At the r2SCAN+D3(BJ) level, Zr2VS4Se2 (space group P3m1) (at 6 GPa) shows a volume of 19.9 Å³ per atom. According to r2SCAN+D3(BJ), HfSnS3Se (space group Pm) has an energy of formation of -1.11 eV per atom. According to EV93, PtCoSr$_3$O$_6$ (space group R-3c, rhombohedral) has a largest spin moment on one atom of 2.540 μB. According to LDA+SOC, TaNb2MoS8 (space group Pmm2) has a density of states within about 0.4 eV of the Fermi level of 0.587 states/eV per atom. At the AM05 level, TaYGe (space group P4/nmm, tetragonal) (remark: doubtful: the average over energy may be far from the value at the Fermi level itself, and can even change the other way) shows a density of states within about 0.2 eV of the Fermi level of 0.987 states/eV per atom. At the PET-MAD-S 1.6 (machine-learned potential) level, Ge$_3$Si$_4$C$_3$ (space group R3m, rhombohedral) shows an energy of formation of 0.47 eV per atom. At the HSE06@PBE level, SnGe$_2$SiO$_8$ (space group Cmmm, orthorhombic) (+0.8% [010] uniaxial strain) shows a computed band gap of 3.73 eV. According to PBEsol+DMFT, Al$_3$Ni$_2$Cr (space group P4/mmm, tetragonal) ((001)-plane biaxial strain: +2%, cell clamped out of plane) (remark: not the ground state) has a computed band gap of 0.00 eV. At the AM05 level, CuAlW2O8 (space group P-3m1) shows a mean electron mass of 2.12 electron masses. According to PET-OMat-S (machine-learned potential), Mo$_2$Zr$_3$HfSi$_4$ (space group Immm, orthorhombic) has a bulk modulus of 159 GPa. At the SOGGA level, Pb$_3$La$_4$ (space group R-3, rhombohedral) shows a density of states within about 0.4 eV of the Fermi level of 0.911 states/eV per atom. At the hybrid DFT (HSE06) level, Ga$_2$Ba$_3$O$_6$ (space group I4/mmm, tetragonal) (pressure: 20 GPa) shows a computed smallest direct gap of 3.379 eV.